Task: estimate the PBEsol ΔSCF on HSE06 geometries result for an O atom (bonded to 3 Zn at 1.98 to 2.01 Å and 1 In at 2.22 Å; 3.4 Å from the defect's centre; 3.3 Å into the amorphous InGaZn4O7 from the interface) at an O vacancy with added N (charge -1; 0.9 Å into the amorphous InGaZn4O7 from the interface) in a stack of amorphous HfO2 on amorphous InGaZn4O7 (remark: atoms' shifts narrowly missed their lab check; one small model of the interface).
Answer: core-level O 1s binding-energy shift (relative to the same atom without the defect) -0.01 eV, initial-state part of the O 1s shift (relative to the same atom without the defect) -0.02 eV and final-state (screening) part of the O 1s shift (relative to the same atom without the defect) 0.01 eV

Q: What does r2SCAN ΔSCF give for an O atom (bonded to 3 Zr at 2.02 to 2.12 Å; 3.5 Å from the defect's centre; 4.2 Å into the monoclinic ZrO2(010) from the electrode's outer plane) at interstitial F (2.1 Å into the monoclinic ZrO2(010) from the electrode's outer plane) in a stack of O-enriched TiN(001)/monoclinic ZrO2(010)/TiN(001) heterostructure (O excess of 5.5 nm⁻²) (remark: atoms' shifts narrowly missed their lab check; one small model of the interface; includes a wider rearrangement of the stack; the shift's zero is unsure by a few tenths of an eV)?
A: The core-level O 1s binding-energy shift (relative to the mean line 3 to 5.5 Å from the metal in the monoclinic ZrO2(010) without the defect) is -0.18 eV.

Q: What does HSE06 ΔSCF give for an O atom (bonded to 1 H at 1.01 Å and 2 Ge at 1.89 to 1.98 Å; bonded to the added H; 0.6 Å into the amorphous GeO2 from the interface) at interstitial H (charge +1; 1.0 Å into the amorphous GeO2 from the interface) in a stack of GeO2/Ge(001) interface (remark: atoms' shifts narrowly missed their lab check; one small model of the interface)?
A: The core-level O 1s binding-energy shift (relative to the mean line inside the amorphous GeO2 without the defect) is 1.60 eV.

Q: What does HSE06 ΔSCF on r2SCAN+rVV10 geometries give for an O atom (bonded to H and C, and to Hf of the surface; donating an H bond to O) of intact adsorbed tBuOH on hydroxylated monoclinic HfO2(-111), with 2.3 terminal OH and 2.3 bridging OH per nm² (coverage 0.76 per nm²) (remark: not checked against measurements)?
A: The core-level O 1s binding-energy shift (relative to O bonded to H and C in gaseous tBuOH) is -0.79 eV.

Task: estimate the r2SCAN ΔSCF on r2SCAN+rVV10 geometries result for an O atom (in O4Ru; bonded to Ru, and to Ga of the surface) of reacted RuO4 (split into O3Ru (on Ga and N) and O (on Ga)) on clean GaN(10-10) slab (θ = 1.01 nm⁻²) (remark: not checked against measurements; other products may be lower; less sure, as electrons probably drifted into a level that the hole pulls down).
Answer: core-level O 1s binding-energy shift (relative to O bonded to Ru in gaseous RuO4) -4.06 eV and final-state (screening) part of the O 1s shift (relative to O bonded to Ru in gaseous RuO4) -2.59 eV

Task: estimate the HSE06 ΔSCF on r2SCAN+rVV10 geometries result for an O atom (bonded to C and Ti; one of 4 alike) of intact adsorbed Ti(OEt)4 on α-cristobalite SiO2(101) with 4.9 single silanols per nm² (coverage 0.61 per nm²) (remark: not checked against measurements).
Answer: core-level O 1s binding-energy shift (relative to O bonded to C and Ti in gaseous Ti(OEt)4) 0.05 eV

Task: estimate the PBEsol ΔSCF on r2SCAN geometries result for Hf on Ga's site next to interstitial H in beta-Ga2O3 in C2/m (charge 0, on the Ga site with 6 O at 1.94 to 2.07 Å, atom: O with 2 Ga at 1.86 to 1.87 Å and 1 Hf at 2.05 Å, 2.1 Å from the defect) (remark: such values missed their lab check).
Answer: core-level O 1s binding-energy shift (relative to the same site in the perfect crystal) 0.25 eV and core-level O 1s binding-energy shift (relative to the mean over O's sites in the perfect crystal) 0.35 eV

Task: estimate the r2SCAN ΔSCF on HSE06 geometries result for an O atom (bonded to 1 Ga at 1.86 Å, 1 Hf at 2.08 Å and 1 In at 2.12 Å; 2.1 Å from the defect's centre; 1.8 Å into the amorphous InGa3Zn2O8 from the interface) at a Ga vacancy with added 3 H (charge +3; spin moment 1 μB; 2.4 Å into the amorphous InGa3Zn2O8 from the interface) in a stack of amorphous HfO2 on amorphous InGa3Zn2O8 (remark: atoms' shifts narrowly missed their lab check; one small model of the interface; the mean of any spin-split line; includes a wider rearrangement of the stack; an unsure alignment; atoms move off their sites).
Answer: core-level O 1s binding-energy shift (relative to the mean line inside the amorphous InGa3Zn2O8 without the defect) 0.69 eV

Q: What does LAK ΔSCF on r2SCAN geometries give for an O atom (of a hydroxyl; neighbours Ga at 1.91 Å (which has 4 O), Zn at 2.02 Å (4 O); H at 0.984 Å; 0.98 Å from the defect) at interstitial H (charge +1; as a hydroxyl; nearest metals Ga at 2.5 Å, Zn at 2.5 Å, Zn at 2.8 Å, Ga at 3.0 Å and Zn at 3.3 Å) in amorphous Ga-Zn oxide (Ga:Zn = 1:2) (remark: a learned potential made the glass; includes a lasting rearrangement of the glass; without the cell's charged background, about 0.2 eV higher per unit of positive charge)?
A: The core-level O 1s binding-energy shift (relative to its element's mean in the defect-free film) is 1.52 eV.

Task: estimate the LAK ΔSCF on r2SCAN geometries result for the O atom (of those within 4 Å) whose 1s level changes most at an O vacancy holding one H (charge -1; with two electrons trapped on metals) in amorphous In-Zn oxide (In:Zn = 2:1) (remark: not checked against measurements; a learned potential made the glass; without the cell's charged background, about 0.2 eV higher per unit of positive charge; most sites may ionize in a larger cell; some sites aren't minima in HSE06; some sites include a lasting rearrangement of the glass; most sites are probably less stable than at charge +1).
Answer: core-level O 1s binding-energy shift (relative to its element's mean in the defect-free film, mean over the 5 sites where it's bonded to 4 In) -0.01 eV

Q: What does r2SCAN ΔSCF on HSE06 geometries give for an O atom (bonded to 1 H at 0.97 Å and 2 In at 2.09 to 2.17 Å; bonded to the added H; 0.9 Å into the amorphous InGaZnO4 from the interface) at a Ga vacancy with added 3 H (charge 0; 3.0 Å into the amorphous InGaZnO4 from the interface) in a stack of amorphous SiO2 film on amorphous InGaZnO4 (remark: atoms' shifts narrowly missed their lab check; one small model of the interface; includes a wider rearrangement of the stack; an unsure alignment; atoms move off their sites)?
A: The core-level O 1s binding-energy shift (relative to the mean line inside the amorphous InGaZnO4 without the defect) is 1.14 eV.

Task: estimate the r2SCAN ΔSCF result for an O atom (neighbours Ga at 1.82 Å (which has 4 O), Zn at 1.91 Å (4 O), Zn at 2.04 Å (4 O)) in amorphous Ga-Zn mixed oxide with a molar Ga-to-Zn ratio of 1:1 (defect-free, melt-quenched sample 7) (remark: not checked against measurements; a learned potential made the glass).
Answer: core-level O 1s binding-energy shift (relative to its element's mean in the defect-free film) -0.47 eV

Q: What does PBEsol ΔSCF on HSE06 geometries give for an O atom (bonded to 3 Al at 1.78 to 1.81 Å; 2.6 Å from the defect's centre; 5.3 Å into the amorphous Al2O3 from the other interface) at an O vacancy with added N (charge -1; 5.4 Å into the amorphous Al2O3 from the interface) in a stack of amorphous Al2O3 film on amorphous InGa3Zn2O8 (remark: atoms' shifts narrowly missed their lab check; one small model of the interface; includes a wider rearrangement of the stack)?
A: The core-level O 1s binding-energy shift (relative to the same atom without the defect) is -0.33 eV, the initial-state part of the O 1s shift (relative to the same atom without the defect) is -0.30 eV and the final-state (screening) part of the O 1s shift (relative to the same atom without the defect) is -0.03 eV.

Task: estimate the PBEsol ΔSCF on HSE06 geometries result for an O atom (bonded to 1 H at 0.96 Å, 1 Zn at 2.14 Å and 2 Hf at 2.15 to 2.76 Å; bonded to the added H; 1.0 Å into the amorphous HfO2 from the interface) at interstitial H (charge +1; 0.2 Å into the amorphous HfO2 from the interface) in a stack of amorphous HfO2 film on amorphous In3GaZn2O8 (remark: atoms' shifts narrowly missed their lab check; one small model of the interface).
Answer: core-level O 1s binding-energy shift (relative to the mean line inside the amorphous HfO2 without the defect) 1.67 eV, initial-state part of the O 1s shift (relative to the mean line inside the amorphous HfO2 without the defect) 1.11 eV and final-state (screening) part of the O 1s shift (relative to the mean line inside the amorphous HfO2 without the defect) 0.56 eV

Task: estimate the r2SCAN ΔSCF result for an O atom (of a hydroxyl; neighbours Ga at 1.87 Å (which has 4 O), In at 2.17 Å (6 O); H at 0.983 Å; 0.98 Å from the defect) at interstitial H (charge +1; as a hydroxyl; nearest metals Ga at 2.3 Å, In at 2.6 Å, In at 2.8 Å, Ga at 3.1 Å and In at 3.2 Å) in amorphous In-Ga-Zn oxide (In:Ga:Zn = 2:1:1) (remark: a learned potential made the glass; includes a lasting rearrangement of the glass; without the cell's charged background, about 0.2 eV higher per unit of positive charge).
Answer: core-level O 1s binding-energy shift (relative to its element's mean in the defect-free film) 1.61 eV

Task: estimate the LAK ΔSCF on r2SCAN geometries result for an O atom (bonded to 1 Ti at 1.98 Å and 2 Hf at 2.02 to 2.06 Å; 4.1 Å from the defect's centre; 2.0 Å into the amorphous HfO2 from the electrode's outer plane) at O on C's site (2.0 Å into the electrode from the electrode's outer plane) in a stack of Ti3AlC(001)/a-HfO2/Ti3AlC(001) stack (remark: atoms' shifts narrowly missed their lab check; one small model of the interface; the stack's own moments are left out; the shift's zero is unsure by a few tenths of an eV).
Answer: core-level O 1s binding-energy shift (relative to the mean line 3 to 5.5 Å from the metal in the amorphous HfO2 without the defect) -0.53 eV